First-principles data

[DFT (r2SCAN)] Nb2AlC MAX phase (P6_3/mmc), As at the Nb position, 1 of 16 replaced: electronic density of states near the Fermi level (within about 0.4 eV) = 0.370 states/eV per atom